* tetragonal RuNiGe₂ in P4/mmm: DFT (LDA) atomic volume 13 A^3/atom
* trigonal ZnBeAsH in P3m1: DFT-HSE06 atomic volume 13 A^3/atom